Simulation summary

Ag2ScAl in Fm-3m, no. 225 (Fuchs–Sondheimer p = 0, no grain-boundary scattering, averaged over orientations) was studied in r²SCAN + a Boltzmann size-effect model (remark: not checked against measurements; its bulk resistivity comes from a calculation that missed its lab check), where its resistivity of a 5 nm wide square wire at 295 K equals 46.3 μΩ-cm, its resistivity of a 10 nm wide square wire at 295 K equals 31.5 μΩ-cm, its resistivity of a 20 nm wide square wire at 295 K equals 24.0 μΩ-cm and its resistivity of a 50 nm wide square wire at 295 K equals 19.8 μΩ-cm.
Within r²SCAN + a Boltzmann size-effect model, Ta2N in P-3m1, no. 164 (monocrystalline with (11-20) top facet, current flow along [0001], zero surface specularity) (remark: not checked against measurements; its bulk resistivity comes from a calculation that missed its lab check) is found to have a resistivity of a 5 nm wide square wire at 295 K of 27.1 μΩ-cm, a resistivity of a 10 nm wide square wire at 295 K of 19.4 μΩ-cm and a resistivity of a 20 nm wide square wire at 295 K of 15.8 μΩ-cm.
Within r²SCAN+SOC + a Boltzmann size-effect model, CuAu-type MgIn (Fuchs–Sondheimer p = 0, no grain-boundary scattering, averaged over orientations) (remark: not checked against measurements; its bulk resistivity comes from a calculation that missed its lab check) is found to have a resistivity of a 5 nm wide square wire at 295 K of 22.7 μΩ-cm, a resistivity of a 10 nm wide square wire at 295 K of 14.1 μΩ-cm, a resistivity of a 20 nm wide square wire at 295 K of 9.74 μΩ-cm and a resistivity of a 50 nm wide square wire at 295 K of 7.16 μΩ-cm.
CsCl-type ScAl (Fuchs–Sondheimer p = 0, no grain-boundary scattering, averaged over orientations) was studied in RPBE + a Boltzmann size-effect model (remark: not checked against measurements; its bulk resistivity comes from a calculation that missed its lab check), where its resistivity of a 5 nm wide square wire at 295 K equals 55.0 μΩ-cm, its resistivity of a 10 nm wide square wire at 295 K equals 35.6 μΩ-cm, its resistivity of a 20 nm wide square wire at 295 K equals 25.8 μΩ-cm and its resistivity of a 50 nm wide square wire at 295 K equals 20.1 μΩ-cm.
L12 ZrIr3 in Pm-3m, no. 221 (monocrystalline with (111) top facet, current flow along [10-1], zero surface specularity) was studied in r²SCAN + a Boltzmann size-effect model (remark: not checked against measurements; its bulk resistivity comes from a calculation that missed its lab check), where its resistivity of a 5 nm wide square wire at 295 K equals 26.4 μΩ-cm, its resistivity of a 10 nm wide square wire at 295 K equals 17.9 μΩ-cm and its resistivity of a 20 nm wide square wire at 295 K equals 13.5 μΩ-cm.
CaNi2P2 in I4/mmm, no. 139 (J ⟂ [1-11] within the (110) surface plane, single crystal, Fuchs-Sondheimer-type diffuse surfaces with p = 0) was studied in r²SCAN + a Boltzmann size-effect model (remark: not checked against measurements; its bulk resistivity comes from a calculation that missed its lab check), where its resistivity of a 5 nm wide square wire at 295 K equals 43.4 μΩ-cm, its resistivity of a 10 nm wide square wire at 295 K equals 29.5 μΩ-cm and its resistivity of a 20 nm wide square wire at 295 K equals 22.5 μΩ-cm.
Ti5Si3 in P63/mcm ((0001) top surface, current in that plane and perpendicular to [11-20], single crystal with fully diffuse surfaces) was studied in r²SCAN + a Boltzmann size-effect model (remark: not checked against measurements; its bulk resistivity comes from a calculation that missed its lab check), where its resistivity of a 5 nm wide square wire at 295 K equals 111 μΩ-cm, its resistivity of a 10 nm wide square wire at 295 K equals 84.4 μΩ-cm and its resistivity of a 20 nm wide square wire at 295 K equals 71.9 μΩ-cm.
Within r²SCAN + a Boltzmann size-effect model, NiCuSb2 in P-3m1, no. 164 (monocrystalline with (10-10) top facet, current flow along [-12-10], zero surface specularity) (remark: not checked against measurements; its bulk resistivity comes from a calculation that missed its lab check) is found to have a resistivity of a 5 nm wide square wire at 295 K of 28.0 μΩ-cm, a resistivity of a 10 nm wide square wire at 295 K of 17.9 μΩ-cm and a resistivity of a 20 nm wide square wire at 295 K of 12.8 μΩ-cm.
LaPt in Cmcm ((001) top surface, current along [100], single crystal with fully diffuse surfaces) was studied in r²SCAN + a Boltzmann size-effect model (remark: not checked against measurements; its bulk resistivity comes from a calculation that missed its lab check), where its resistivity of a 5 nm wide square wire at 295 K equals 37.9 μΩ-cm, its resistivity of a 10 nm wide square wire at 295 K equals 28.2 μΩ-cm and its resistivity of a 20 nm wide square wire at 295 K equals 23.5 μΩ-cm.
Within r²SCAN + a Boltzmann size-effect model, ordered PtCd0.5Zn0.5 in P4/mmm, no. 123 (monocrystalline with (111) top facet, current flow along [1-10], zero surface specularity) (remark: not checked against measurements; its bulk resistivity comes from a calculation that missed its lab check) is found to have a resistivity of a 5 nm wide square wire at 295 K of 29.9 μΩ-cm, a resistivity of a 10 nm wide square wire at 295 K of 17.0 μΩ-cm and a resistivity of a 20 nm wide square wire at 295 K of 10.4 μΩ-cm.
Ni3Sn in Pmmn, no. 59 (orientation-averaged, single crystal, fully diffuse surfaces, a < b) was studied in PBEsol + a Boltzmann size-effect model (remark: not checked against measurements; its bulk resistivity comes from a calculation that missed its lab check), where its resistivity of a 5 nm wide square wire at 295 K equals 28.0 μΩ-cm, its resistivity of a 10 nm wide square wire at 295 K equals 17.7 μΩ-cm, its resistivity of a 20 nm wide square wire at 295 K equals 12.5 μΩ-cm and its resistivity of a 50 nm wide square wire at 295 K equals 9.37 μΩ-cm.
Within RPBE + a Boltzmann size-effect model, Mo3B2 in P4/mbm, no. 127 (Fuchs–Sondheimer p = 0, no grain-boundary scattering, averaged over orientations) (remark: not checked against measurements; its bulk resistivity comes from a calculation that missed its lab check) is found to have a resistivity of a 5 nm wide square wire at 295 K of 42.3 μΩ-cm, a resistivity of a 10 nm wide square wire at 295 K of 32.8 μΩ-cm, a resistivity of a 20 nm wide square wire at 295 K of 28.2 μΩ-cm and a resistivity of a 50 nm wide square wire at 295 K of 25.6 μΩ-cm.
Ca2MgPt2 in Immm, no. 71 (J ⟂ [1-10] within the (111) surface plane, single crystal, Fuchs-Sondheimer-type diffuse surfaces with p = 0) was studied in r²SCAN + a Boltzmann size-effect model (remark: not checked against measurements; its bulk resistivity comes from a calculation that missed its lab check), where its resistivity of a 5 nm wide square wire at 295 K equals 48.9 μΩ-cm, its resistivity of a 10 nm wide square wire at 295 K equals 30.1 μΩ-cm and its resistivity of a 20 nm wide square wire at 295 K equals 20.6 μΩ-cm.
CrB-type NbB in Cmcm, no. 63 (monocrystalline with (101) top facet, current flow along [10-1], zero surface specularity) was studied in r²SCAN + a Boltzmann size-effect model (remark: not checked against measurements; its bulk resistivity comes from a calculation that missed its lab check), where its resistivity of a 5 nm wide square wire at 295 K equals 40.8 μΩ-cm, its resistivity of a 10 nm wide square wire at 295 K equals 25.8 μΩ-cm and its resistivity of a 20 nm wide square wire at 295 K equals 18.0 μΩ-cm.
Au3In in Pmmn ((110) top surface, current along [001], single crystal with fully diffuse surfaces, with the a axis shorter than b) was studied in r²SCAN + a Boltzmann size-effect model (remark: not checked against measurements; its bulk resistivity comes from a calculation that missed its lab check), where its resistivity of a 5 nm wide square wire at 295 K equals 31.8 μΩ-cm, its resistivity of a 10 nm wide square wire at 295 K equals 22.7 μΩ-cm and its resistivity of a 20 nm wide square wire at 295 K equals 17.6 μΩ-cm.
CaCu2Si2 in I4/mmm, no. 139 (J ⟂ [010] within the (101) surface plane, single crystal, Fuchs-Sondheimer-type diffuse surfaces with p = 0) was studied in r²SCAN + a Boltzmann size-effect model (remark: not checked against measurements; its bulk resistivity comes from a calculation that missed its lab check), where its resistivity of a 5 nm wide square wire at 295 K equals 25.4 μΩ-cm, its resistivity of a 10 nm wide square wire at 295 K equals 16.4 μΩ-cm and its resistivity of a 20 nm wide square wire at 295 K equals 11.7 μΩ-cm.